Computed values

formula	symmetry	functional	remark	result
rhombohedral Au4MgSnZn2	R-3m	r2SCAN meta-GGA	metallic, and in good metals electrons carry most of the heat	bulk over shear modulus 6.41; longitudinal sound speed 2.83 km/s; transverse sound speed 1.02 km/s; mean sound speed 1.15 km/s; Debye temperature 131 K; minimum lattice thermal conductivity 0.39 W/(m K)
tetragonal BaCu6Sn2	P4/mmm	r2SCAN meta-GGA	-	volume 18.5 Å³ per atom
monoclinic C7H6O2	P21/c	r²SCAN+rVV10	-	mean Bader charge (C) 0.20 e; mean Bader charge (H) 0.17 e; mean Bader charge (O) -1.20 e
ScMgPt4Si2	Amm2	r2SCAN meta-GGA	-	bulk modulus 174 GPa
tetragonal Ca2GaSi3Zn4	P-4m2	r2SCAN meta-GGA	-	mean Bader basin volume (Ca) 13.9 Å³; mean Bader basin volume (Zn) 16.3 Å³; mean Bader basin volume (Ga) 19.1 Å³; mean Bader basin volume (Si) 22.6 Å³
tetragonal AlNi2SbTi2	I-42d	r2SCAN meta-GGA	-	theoretical least direct gap with spin-orbit coupling 0.69 eV
cubic InPdRhSn	F-43m	HSE06 hybrid DFT	-	theoretical band gap 0.00 eV
trigonal BaCr2O8Pd	P-3	r2SCAN meta-GGA	-	effective density of valence states at 300 K 1.8e+20 per cm³; distance to the next valence band of its spin 0.09 eV; distance to the valence top of the other spin 0.85 eV
tetragonal NaPb	I41/acd	r2SCAN meta-GGA	-	theoretical least direct gap with spin-orbit coupling 0.40 eV
orthorhombic C8H4IO3Re	P212121	r²SCAN+rVV10	-	energy above hull 297 meV/atom; cohesive energy 5.48 eV/atom; density 3.22 g/cm³; formation energy with spin-orbit coupling -0.233 eV/atom
orthorhombic Rh3TaZn2	Cmmm	r2SCAN meta-GGA	-	unscreened plasma energy of free electrons 2.73 eV; least unscreened plasma energy over polarisations 2.30 eV; lowest plasmon 14.19 eV; sunlight absorbed by an opaque piece 48 %; daylight through a 10 nm film 23 %; width of hyperbolic range 0.00 eV
Rb2Sr2TeO6	C2/m	r2SCAN meta-GGA	-	formation energy -2.10 eV per atom
monoclinic C9H7NO4Zn	C2/c	r²SCAN+SOC	-	valence spin splitting 0.00 meV; valence spin splitting coefficient α 0.00 eV Å; conduction spin splitting 0.00 meV; conduction spin splitting coefficient α 0.00 eV Å
ZrPd14In	P4/mmm	r2SCAN meta-GGA	-	states at the Fermi level 0.85 per eV per atom
SrCuAl2Si	I4mm	r2SCAN meta-GGA	-	colour CIELAB (L*) 76; colour CIELAB (a*) -6; colour CIELAB (b*) -6; colour CIELAB (C*) 9
FrKNaBi	P-3m1	r²SCAN+rVV10	-	distance to the next valence band 0.00 eV
monoclinic MnO4Ta	P2/c	HSE06 hybrid DFT	-	theoretical band gap 2.26 eV
high-temperature BaGeO3	-	r²SCAN+SOC	-	valence spin splitting 4 meV; conduction spin splitting 0.00 meV
orthorhombic In4IrPtSc2	Amm2	r2SCAN meta-GGA	-	electrons per atom (filled shells, Sc 3d) 1.7; band centre from the Fermi level (filled shells, Sc 3d) -2.19 eV; electrons per atom (filled shells, Ir 5d) 8.2; band centre from the Fermi level (filled shells, Ir 5d) -2.63 eV; electrons per atom (filled shells, Pt 5d) 9.0; band centre from the Fermi level (filled shells, Pt 5d) -3.73 eV
C6H22B10Ge2	P2/c	r²SCAN+rVV10	-	electrons per atom (filled shells, Ge 4s) 1.1; band centre from the valence band top (filled shells, Ge 4s) -7.60 eV; electrons per atom (filled shells, Ge 4p) 2.1; band centre from the valence band top (filled shells, Ge 4p) -2.61 eV; electrons per atom (filled shells, B 2p) 2.3; band centre from the valence band top (filled shells, B 2p) -3.72 eV
Ba2GaSnS5	Cmc21	r²SCAN+rVV10	-	elastic constant (C11) 85.0 GPa; elastic constant (C12) 39.8 GPa; elastic constant (C13) 46.8 GPa; elastic constant (C22) 56.9 GPa; elastic constant (C23) 37.5 GPa; elastic constant (C33) 53.3 GPa
orthorhombic Mg2N3P	Cmc21	GW (G₀W₀@r²SCAN)	-	theoretical least direct gap 6.60 eV; quasiparticle weight at valence top 0.80; quasiparticle weight at conduction bottom 0.83
Mg2Pt9Au	P4/mmm	r2SCAN meta-GGA	-	interband ε2 (0.5 eV) 111; interband ε2 (0.75 eV) 84; interband ε2 (1 eV) 56; interband ε2 (1.25 eV) 37; interband ε2 (1.5 eV) 29; interband ε2 (2 eV) 19
orthorhombic BaO4SiSr	P212121	r2SCAN meta-GGA	-	elastic constant (C11) 145 GPa; elastic constant (C12) 47.0 GPa; elastic constant (C13) 51.4 GPa; elastic constant (C22) 190 GPa; elastic constant (C23) 49.8 GPa; elastic constant (C33) 158 GPa